Calculated properties

Mg₈NiPd₅Cu₂ [P2/m] by DFT (r2SCAN) -> E_form -0.47 eV/atom
Na2Li2Ta3NbTe8 [Cm] by PET-MAD-S 1.6 (machine-learned potential) -> Hill-averaged shear modulus G_H 32.11 GPa, E_Hill 79.37 GPa, max. Γ phonon freq. (computed cell) 258.1 cm-1, E_mix (ref. NaLiNb₂Te₄ and NaLiTa₂Te₄, both P-3m1) 0.799 meV per atom, ν_VRH 0.236, polycrystalline P-wave velocity 3.546 km s⁻¹
cubic RbK₂IrH₆ [Fm3̄m, no. 225], neutral antisite Rb on the K sublattice, 30-atom supercell by DD-RSH-CAM -> calculated width of the largest electronic gap close to E_F 6.495 eV, calculated gap between the highest occupied and lowest unoccupied levels 6.495 eV
CuBSSe [Cc] by DFT-PBEsol -> hole effective mass (harmonic mean over directions) 0.349 m0, Hill-averaged shear modulus G_H 59.57 GPa, E_Hill 152.2 GPa, ν_VRH 0.278, polycrystalline P-wave velocity 6.161 km s⁻¹
BaEu₂Cu₆Al₃ [C2/m] by HISS -> average DOS within approximately ±0.4 eV of the Fermi level 0.390 states/eV per atom, spin polarization near the Fermi level -3.83 %, maximum spin magnetic moment on a single atom 6.997 μB, E_mix (ref. BaCu₂Al and EuCu₂Al, both R-3m) 5.195 meV per atom
Ca2SnO4 [Pbam], (100) surface, 14.3 Å film by DFT (r2SCAN) -> ionization potential 5.79 eV
WSSe [Pnnm] by rev-vdW-DF2 (remark: doubtful) -> electron effective mass 0.49 m0
SrMg₄ [I4/m] by DFT (r2SCAN) -> unit-cell parameter a 7.226 Å, c 5.377 Å, D_calc 2.186 g/cc, mean distance to the closest neighbouring atom 3.000 Å, shortest interatomic distance 2.882 Å